{"compound": "LaYO3", "space_group": "P-6m2", "method": "DFT-HSE06", "volume [Å³/atom]": 20.5}
{"compound": "NbNi2", "space_group": "Immm, no. 71", "system": "biaxial ε_∥ = +2.4%, (001) plane", "method": "vdW-DF-cx", "theoretical band gap [eV]": 0.00}
{"compound": "BaSrSi", "space_group": "F-43m, no. 216", "method": "DFT-r2SCAN", "formation energy [eV/atom]": -0.42}
{"compound": "iron metagermanate (FeGeO3)", "space_group": "Pmma, no. 51", "method": "r2SCAN+rVV10", "density of states within about 0.2 eV of the Fermi level [states/eV per atom]": 0.095, "spin polarisation near the Fermi level [%]": -85.44, "largest spin moment on one atom [μB]": 3.539}
{"compound": "BaGa2Al4", "space_group": "Cmmm, no. 65", "method": "DFT (LDA)", "density of states within about 0.2 eV of the Fermi level [states/eV per atom]": 0.323}
{"compound": "In4NPAs2", "space_group": "P3m1", "method": "SevenNet-0 (machine-learned potential)", "bulk modulus [GPa]": 51}
{"compound": "LaYRu2Ge2Si4", "space_group": "Amm2, no. 38", "method": "HISS", "theoretical band gap [eV]": 0.00}
{"compound": "Ni9FeSn2", "space_group": "Immm", "method": "DFT-PBEsol", "density [g/cm³]": 9.598, "mean distance to the nearest neighbour [Å]": 2.470, "lattice constant a [Å]": 3.644, "lattice constant b [Å]": 7.078, "lattice constant c [Å]": 11.02, "mean distance from Sn to its 12 nearest neighbours [Å]": 2.596}
{"compound": "Mo2RuNi", "space_group": "I4/mmm, no. 139", "method": "DFT-PBEsol", "elastic constant C13 [GPa]": 209.9, "elastic constant C33 [GPa]": 448.8, "elastic constant C44 [GPa]": 174.4, "Drude plasma energy (mean over directions) [eV]": 6.769, "Drude plasma energy (in the basal plane) [eV]": 7.110, "Drude plasma energy (along c) [eV]": 6.030}
{"compound": "BaAg2SnS2Se2", "space_group": "C2, no. 5", "system": "biaxial ε_∥ = +1%, (001) plane", "method": "DFT-r2SCAN", "remark": "without LO-TO splitting", "highest zone-center phonon frequency [cm-1]": 338}
{"compound": "Hf4N3", "space_group": "I4/mmm, no. 139", "system": "using the Nb4N3 cell parameters", "method": "DFT-PBEsol", "density of states within about 0.2 eV of the Fermi level [states/eV per atom]": 0.431}
{"compound": "Rb2LiBiCl6", "space_group": "Fm-3m, no. 225", "method": "evGW0@r2SCAN", "theoretical band gap [eV]": 6.01}
{"compound": "CsBeAs", "space_group": "C2/m, no. 12", "method": "DFT-PBEsol", "remark": "without LO-TO splitting", "highest zone-center phonon frequency [cm-1]": 630}
{"compound": "lanthanum copper oxysulfide (LaCuOS)", "space_group": "P4/nmm, no. 129", "method": "DFT-PBEsol", "formation energy [eV/atom]": -2.14}
{"compound": "Pt2CoAl3", "space_group": "P4/mmm, no. 123", "system": "ε_[110] = -1.5%, uniaxial", "method": "PET-OMAD-S (machine-learned potential)", "energy relative to the unstrained cell [meV/atom]": 1.649, "uniaxial stress, positive in tension [GPa]": -2.552}
{"compound": "arsenopyrite-type RuSbS", "method": "DFT-r2SCAN", "volume [Å³/atom]": 18.5}
{"compound": "Sc3Zr3Ru3CuPt2", "space_group": "Imm2, no. 44", "method": "DFT-PBEsol", "volume [Å³/atom]": 16.9}
{"compound": "Ga4As2PSb", "space_group": "I-4, no. 82", "method": "DFT-PBEsol", "lowest optical phonon at the zone centre (negative if imaginary) [cm⁻¹]": 70.01}
{"compound": "InCdGaF6", "space_group": "P312, no. 149", "system": "biaxial ε_∥ = +1.2%, (0001) plane", "method": "GW (G0W0 from HSE06)", "theoretical smallest direct gap [eV]": 6.114}
{"compound": "famatinite-type InGa3N4", "method": "r2SCAN+D3(BJ)", "volume [Å³/atom]": 12.2}
{"compound": "MnFeInGa", "space_group": "Pmmm, no. 47", "system": "biaxial ε_∥ = -3%, (010) plane", "method": "DFT-r2SCAN", "net magnetic moment [μB/atom]": 1.47}
{"compound": "Fr2KScI6", "space_group": "Fm-3m, no. 225", "system": "using the Fr2KYI6 cell parameters", "method": "HSE06+BSE", "binding energy of the lowest direct exciton [eV]": 1.480, "energy of the lowest bright exciton [eV]": 2.490}
{"compound": "BeMg3TeS3", "space_group": "Cm, no. 8", "method": "DFT-r2SCAN", "theoretical band gap [eV]": 2.11}
{"compound": "K2HfH6", "space_group": "P-62m, no. 189", "system": "biaxial ε_∥ = +0.5%, (0001) plane", "method": "DFT-PBEsol", "static dielectric constant": 7.2}
{"compound": "KAlSeTe", "space_group": "I212121, no. 24", "system": "ε_[010] = +1.2%, uniaxial", "method": "mBEEF", "volume [Å³/atom]": 33.4}
{"compound": "tetragonal calcium tungstate", "system": "shear strain of +3.38% between the [110] and [001] directions", "method": "PET-MAD-S 1.6 (machine-learned potential)", "remark": "without LO-TO splitting", "highest zone-center phonon frequency [cm-1]": 934, "measured": "unstrained CaWO4 (scheelite, I41/a): highest zone-centre phonon = 912 cm⁻¹ (single crystal, Raman, Ag mode)"}
{"compound": "Ir2Rh2Cu", "space_group": "Cm, no. 8", "system": "under an applied pressure of 5 GPa", "method": "DFT-PBEsol", "remark": "without LO-TO splitting", "highest zone-center phonon frequency [cm-1]": 238}
{"compound": "Ca5Mg", "space_group": "P-62m, no. 189", "method": "MACE-MPA-0 (machine-learned potential)", "formation energy [eV/atom]": 0.01}
{"compound": "Y2O2Te", "space_group": "I4/mmm", "method": "DFT (LDA)", "volume [Å³/atom]": 18.1}
{"compound": "Nb3Ru", "space_group": "Fm-3m", "method": "mBEEF", "density of states within about 0.2 eV of the Fermi level [states/eV per atom]": 0.580, "mean Fermi velocity [10⁵ m/s]": 5.463}
{"compound": "La2SeSPo", "space_group": "Cm, no. 8", "method": "DFT-HSE06", "theoretical band gap [eV]": 2.26}
{"compound": "Sr2SeF2", "space_group": "I4/mmm, no. 139", "method": "DFT-PBEsol", "remark": "without LO-TO splitting", "highest zone-center phonon frequency [cm-1]": 318}